FeCu$_{4}$SeS$_{3}$ (Cm)
functional: DFT-r2SCAN
electronic DOS in a window of about ±0.4 eV centered on the Fermi energy: 0.355 states/eV per atom
DOS spin polarization near E$_{F}$: 59.71 %
largest on-site spin moment: 3.279 μB
enthalpy of mixing ΔH$_{mix}$ from the I$\bar{4}$2m end members FeCu$_{4}$S$_{4}$ and FeCu$_{4}$Se$_{4}$: 1.425 meV/atom

HgIn4As4Se (R3m), (11-20) surface, 6.5 Å film
functional: PET-OMAD-S (machine-learned potential)
E$_{surf}$: 0.48 J/m2

cinnabar (HgS) (P3221), W substituting for Hg, 1 in 12
functional: r2SCAN+rVV10
a: 4.018 Å
average distance from the dopant site to its 2 nearest neighbors: 2.413 Å
per-atom volume change ΔV/V$_{0}$: -3.674 %

Hf3VS2Se6 (Cm), sheet, 1 layer
functional: HSE06+D3(BJ)
largest on-site spin moment: 1.181 μB

(100) dittmarite-type KH₂NiPO₅ surface, 8.3 Å thick
functional: DFT-HSE06
ionization potential: 6.72 eV

BaIrS$_{2}$ (Cmcm)
functional: DFT-PBEsol
volume per atom: 23.8 Å^3/atom

Sc$_{4}$In$_{3}$AlN$_{8}$ (R3m)
functional: DFT-PBEsol
c$_{13}$: 101.8 GPa
c$_{33}$: 397.1 GPa
c$_{44}$: 104.9 GPa
ν$_{H}$: 0.253

Ca$_{2}$Al$_{2}$O$_{5}$ (Ima2), $\mathrm{Ge_{Al}}$ (4-fold site), 1 in 8
functional: DFT-PBEsol
substitution energy: 4.96 eV

RuCo$_{3}$Ge$_{3}$Si (R3), neutral $\mathrm{V_{Ge}}$, 32-atom cell, from the pure elements
functional: r2SCAN+rVV10
remark: doubtful: it includes the strain energy of another functional's geometry
defect formation energy: 1.31 eV

HfZrS$_{2}$Se$_{2}$ (P2$_{1}$/m), sheet, 2 layers
functional: PET-OMat-S+D3(BJ) (machine-learned potential)
cleaving energy: 0.43 J/m2

Ga$_{6}$PAs$_{4}$Sb (Cm), neutral $\mathrm{P_{As}}$ (site 2 of 4), 36-atom cell
functional: DFT-r2SCAN
average outward relaxation of the first-neighbor shell around the defect: -0.062 Å
maximum host-atom displacement: 0.068 Å

PdAu (R$\bar{3}$m), $\mathrm{Hg_{Au}}$, 1 in 16
functional: DFT-PBEsol
remark: doubtful
substitution energy: -0.28 eV

Ta$_{4}$Se$_{5}$S$_{3}$ (Cm)
functional: DFT-r2SCAN
remark: doubtful: it includes the strain energy of another functional's geometry
E$_{form}$: -1.00 eV/atom

MgZr$_{6}$Al (P4/mmm), $\mathrm{Mn_{Mg}}$, 1 in 4
functional: BEEF-vdW
electronic DOS in a window of about ±0.4 eV centered on the Fermi energy: 1.029 states/eV per atom
DOS spin polarization near E$_{F}$: -0.44 %
largest on-site spin moment: 3.722 μB

Ta$_{2}$WMn (Fm$\bar{3}$m), $\mathrm{Cr_{W}}$, 25% Cr
functional: WC
electronic DOS in a window of about ±0.4 eV centered on the Fermi energy: 0.686 states/eV per atom

In$_{2}$PAs (Pmm2), neutral $\mathrm{V_{In}}$ (site 3 of 5), 32-atom cell, from the pure elements
functional: N12
remark: doubtful
defect formation energy: 3.41 eV

Ba$_{4}$Mg$_{2}$RhCu (P$\bar{6}$m2)
functional: WC
electronic DOS in a window of about ±0.4 eV centered on the Fermi energy: 0.676 states/eV per atom

Y$_{8}$PtSe$_{3}$S$_{4}$ (R$\bar{3}$m), neutral $\mathrm{H_{i}}$, 32-atom cell, from the pure elements
functional: DFT-r2SCAN
defect formation energy: -0.23 eV

TiCoP (Pnma), (001) surface plane, 10.2 Å film
functional: DFT-r2SCAN
vacuum work function: 3.71 eV

ZrPtNi4 (F-43m), neutral Ni vacancy, 24-atom cell, from the pure elements
functional: DFT-PBEsol
defect formation energy: 1.62 eV

ZrNi6Si4 (P-6m2), Ga substituting for Si (6-fold site), 1 in 12
functional: DFT-HSE06
electronic DOS in a window of about ±0.4 eV centered on the Fermi energy: 0.353 states/eV per atom

HfRhPdSn (F$\bar{4}$3m), neutral $\mathrm{V_{Rh}}$, 32-atom cell, from the pure elements
functional: DFT-r2SCAN
defect formation energy: 1.44 eV

EuIrAl$_{4}$Si$_{2}$ (P4/mmm)
functional: DFT-HSE06
electronic DOS in a window of about ±0.4 eV centered on the Fermi energy: 0.204 states/eV per atom
DOS spin polarization near E$_{F}$: 6.41 %
largest on-site spin moment: 6.923 μB

RhPdAs (P4/nmm), (100) surface plane, 5.8 Å film
functional: r2SCAN+D3(BJ)-ATM
E$_{surf}$: 1.62 J/m2

Hf$_{3}$Zr$_{2}$SSe$_{9}$ (P3m1), $\mathrm{Cl_{Se}}$ (site 1 of 9), 1 in 36
functional: DFT-r2SCAN
calculated max. energy gap near E$_{F}$: 0.405 eV
calculated gap between the highest occupied and lowest unoccupied levels: 0.000 eV

CoPS (P21/c), (100) surface, 10.7 Å film
functional: r2SCAN+rVV10
electron affinity χ: 4.71 eV

NiTaO$_{4}$ (I4$_{1}$md)
functional: DFT-PBEsol
lowest q = 0 optical phonon frequency ν$_{opt}$ (minus sign if imaginary): 101.5 1/cm

YWN3 (R3c), neutral Y vacancy, 40-atom cell
functional: DFT-PBEsol
remark: doubtful: the moment doesn't fit the electron count, so bands are partly filled on this k-mesh
calculated max. energy gap near E$_{F}$: 1.373 eV
calculated gap between the highest occupied and lowest unoccupied levels: 0.000 eV

TlCNS (Pbcm)
functional: TM
remark: doubtful: it includes the strain energy of another functional's geometry
E$_{form}$: 0.01 eV/atom
measured: formation enthalpy 28 kJ/mol (298 K)

AgS$_{2}$ (Cc), neutral $\mathrm{Ag_{S}}$ (site 4 of 4), 36-atom cell, S-rich
functional: PET-MAD-S 1.6 (machine-learned potential)
defect formation energy: 1.14 eV

MgY$_{2}$In$_{9}$ (P4/mmm), neutral $\mathrm{Y_{In}}$ (site 1 of 4), 24-atom cell
functional: DFT-PBEsol
electronic DOS in a window of about ±0.4 eV centered on the Fermi energy: 0.496 states/eV per atom

HfZr2Ni4Bi4 (Fmm2), neutral Ni vacancy, 33-atom cell
functional: HISS
calculated max. energy gap near E$_{F}$: 0.389 eV
calculated gap between the highest occupied and lowest unoccupied levels: 0.389 eV